Computed values

| Formula | Space group | Case | Theory | Remark | Result |
|---|---|---|---|---|---|
| diamond (carbon) | - | pair made of a lattice vacancy and H in an interstitial position, total spin moment of 1 μB in the 0 charge state and 2 μB in the -1 charge state | HISS | may be a broken-symmetry spin state | total mass-weighted distortion ΔQ (0/-1) 0.39 amu^½ Å; maximum atomic displacement between charge states 0 and -1 0.06 Å |
| diamond-cubic germanium | - | pair made of a substitutional In dopant and a substitutional N dopant, total spin moment of 0 μB in the 0 charge state and 1 μB in the -1 charge state | HSE06 hybrid DFT | depends on the cell's size | total mass-weighted distortion ΔQ (0/-1) 1.00 amu^½ Å; maximum atomic displacement between charge states 0 and -1 0.03 Å |
| wurtzite ZnO | P63mc | Ir on Zn's site, net spin 2 μB at charge +1 and 3 μB at charge 0 | HSE06 hybrid DFT | - | total mass-weighted distortion ΔQ (+1/0) 8.34 amu^½ Å; maximum atomic displacement between charge states +1 and 0 0.84 Å |
| alpha-aluminium oxide | R-3c | Tc substituting for Al, total spin moment of 1 μB in the -1 charge state and 0 μB in the -2 charge state | r2SCAN meta-GGA | - | total mass-weighted distortion ΔQ (-1/-2) 1.58 amu^½ Å; maximum atomic displacement between charge states -1 and -2 0.10 Å |
| Ta_Hf near the a-HfO2/a-SiO2 interface | - | 0.1 Å from interface 2 in a-HfO2, coordinated by 7 O | HSE06 hybrid DFT | one site in one model; includes a wider rearrangement of the stack; this method missed its lab check; includes rebonding | mass-weighted distortion ΔQ (+1/-1) 18.4 amu^½ Å |
| c-indium sesquioxide | - | Re substituting for In, indium site having 6 oxygen neighbours, mean distance 2.19 Å, excess of spin-up over spin-down worth 1 μB at charge +3 and 2 μB at charge +2 | r2SCAN meta-GGA | - | total mass-weighted distortion ΔQ (+3/+2) 2.03 amu^½ Å; maximum atomic displacement between charge states +3 and +2 0.17 Å |
| interstitial H near the interface of Al2O3 on Si(001) | - | 0.0 Å into the amorphous Al2O3 from interface 2, the lower (001) face of Si against Al2O3, bonded to 1 Si at charge +1, bonded to 1 Si at charge -1 | HSE06 hybrid DFT | one site in one model; one charge is only metastable; its rebonding leaves an atom further out short of a bond; this method missed its lab check; includes rebonding | mass-weighted distortion ΔQ (0/-1) 10.3 amu^½ Å |
| zinc-blende GaAs | F-43m | Ga on As's site next to interstitial H, net spin 0 μB at charge +1 and 1 μB at charge 0 | DD-r2SCAN | the spin is unsure | total mass-weighted distortion ΔQ (+1/0) 3.25 amu^½ Å; maximum atomic displacement between charge states +1 and 0 0.25 Å |